DFT results

1. a-InGaZnO<sub>4</sub> at a low density of 4.75 g/cm³, O atom (of a hydroxyl; neighbours Ga at 1.87 Å (which has 4 O), In at 2.21 Å (6 O); H at 0.964 Å; 0.96 Å from the defect) at interstitial H (charge +1; as a hydroxyl; nearest metals Ga at 2.4 Å, In at 2.7 Å, Ga at 3.3 Å, Zn at 3.5 Å and Ga at 3.7 Å): r2SCAN ΔSCF (remark: a learned potential made the glass; without the cell's charged background, about 0.2 eV higher per unit of positive charge) O 1s core-level binding energy shift relative to the O average in the defect-free film 2.30 eV
2. W(001)/orthorhombic Hf<sub>0.5</sub>Zr<sub>0.5</sub>O<sub>2</sub>/W(001) stack with 6.0 extra O atoms per nm², O atom (bonded to 2 Hf at 2.06 to 2.21 Å and 2 Zr at 2.22 to 2.66 Å; 2.1 Å from the defect's centre; 4.0 Å into the orthorhombic Hf0.5Zr0.5O2 from the electrode's outer plane that the polarization points away from) at an O vacancy (3.9 Å into the orthorhombic Hf0.5Zr0.5O2 from the electrode's outer plane that the polarization points away from) in a stack: LAK ΔSCF on r2SCAN geometries (remark: atoms' shifts narrowly missed their lab check; one small model of the interface; the stack has a lower, rebuilt form; includes a wider rearrangement of the stack; the shift's zero is unsure by a few tenths of an eV) core-level O 1s binding-energy shift (relative to the mean line 3 to 5.5 Å from the metal in the orthorhombic Hf0.5Zr0.5O2 without the defect) 0.20 eV
3. amorphous SiO2 with 4.1 Si-CH3 per nm², O atom (in a molecule with no bond to the surface; bonded to H and C; donating an H bond to O) of intact adsorbed hexafluoroacetylacetone (enol), coverage 0.69 per nm²: PBEsol ΔSCF on r2SCAN+rVV10 geometries (remark: not checked against measurements; one small patch, and a learned potential made the glass; at best metastable, as a reacted form is lower) core-level O 1s binding-energy shift (relative to O bonded to H and C in gaseous Hhfac) -1.37 eV
4. 0.25 ML O(hcp)/Ru(0001)-(2×2), O atom (bonded to Mo) of intact adsorbed MoO2Cl2, coverage 0.99 per nm²: r2SCAN ΔSCF on r2SCAN+rVV10 geometries (remark: not checked against measurements; at best metastable, as a reacted form is lower) BE(O 1s) + Φ(adsorbate-free surface) − BE(O 1s, O bonded to Mo in MoO<sub>2</sub>Cl<sub>2</sub> gas) -3.55 eV, initial-state contribution to the oxygen 1s chemical shift from oxygen bonded to molybdenum in MoO<sub>2</sub>Cl<sub>2</sub> vapour, corrected by adding the adsorbate-free substrate's work function -0.39 eV, electronic relaxation part of the work-function-corrected oxygen 1s XPS shift vs. O attached to Mo in MoO<sub>2</sub>Cl<sub>2</sub> vapour (Φ of the adsorbate-free surface added) -3.16 eV
5. Al<sub>2</sub>O<sub>3</sub> (amorphous, 7.2 surface OH per nm²), O atom (bonded to H and C; donating an H bond to O) of intact adsorbed hexafluoroacetylacetone (enol), coverage 0.90 per nm²: HSE06 ΔSCF on r2SCAN+rVV10 geometries (remark: not checked against measurements; one small patch, and a learned potential made the glass; the surface is metastable, as it has a lower form) core-level O 1s binding-energy shift (relative to O bonded to H and C in gaseous Hhfac) -1.47 eV
6. amorphous indium-zinc oxide (1:1 In:Zn), O atom (of a hydroxyl; neighbours Zn at 1.96 Å (which has 4 O), Zn at 2.03 Å (5 O), Zn at 2.07 Å (5 O); H at 1.017 Å; 1.02 Å from the defect) at interstitial H (charge +1; as a hydroxyl; nearest metals Zn at 2.2 Å, Zn at 2.4 Å, Zn at 2.5 Å, In at 2.6 Å and In at 2.7 Å): LAK ΔSCF on r2SCAN geometries (remark: a learned potential made the glass; includes a lasting rearrangement of the glass; without the cell's charged background, about 0.2 eV higher per unit of positive charge) O 1s core-level binding energy shift relative to the O average in the defect-free film 1.42 eV
7. SiO2 on Si(001) under 1.5% biaxial tension, O atom (bonded to 1 H at 0.96 Å and 1 Si at 1.61 Å with an angle of 121°; 5.3 Å into the amorphous SiO2 from the interface) in a stack: HSE06 ΔSCF (remark: atoms' shifts narrowly missed their lab check; one small model of the interface) O 1s binding energy shift relative to the average inside the amorphous SiO<sub>2</sub> -0.27 eV
8. Ga<sub>2</sub>O<sub>3</sub> in the amorphous phase, O atom (neighbours Ga at 1.86 Å (which has 4 O), Ga at 1.89 Å (5 O), Ga at 1.98 Å (4 O); 2.69 Å from the defect) at interstitial H (charge -1; as H on metal; nearest metals Ga at 1.6 Å, Ga at 2.3 Å, Ga at 2.6 Å, Ga at 2.7 Å and Ga at 3.1 Å): HSE06 ΔSCF on r2SCAN geometries (remark: not checked against measurements; a learned potential made the glass; usually not the lowest form at this charge; includes a lasting rearrangement of the glass; without the cell's charged background, about 0.2 eV higher per unit of positive charge) O 1s core-level binding energy shift relative to the O average in the defect-free film 0.25 eV
9. bare monoclinic HfO2(-111), O atom (bonded to N, and to Hf of the surface) of intact adsorbed N2O, coverage 0.76 per nm²: HSE06 ΔSCF on r2SCAN+rVV10 geometries (remark: not checked against measurements; less sure, as electrons probably drifted into a level that the hole pulls down) O 1s core-level shift (CLS) from the line of O bound to N in gas-phase N<sub>2</sub>O -0.57 eV
10. amorphous HfO2 on amorphous InGaZnO4, O atom (bonded to 3 Hf at 2.05 to 2.19 Å; 5.4 Å from the defect's centre; 4.1 Å into the amorphous HfO2 from the interface) at an O vacancy with added 2 F (charge 0; 0.8 Å into the amorphous HfO2 from the interface) in a stack: HSE06 ΔSCF (remark: atoms' shifts narrowly missed their lab check; one small model of the interface; includes a wider rearrangement of the stack; atoms move off their sites; the band offset between the layers probably has the wrong sign) O 1s chemical shift from the average binding energy in the bulk-like region of the amorphous InGaZnO<sub>4</sub> in the absence of the defect -1.28 eV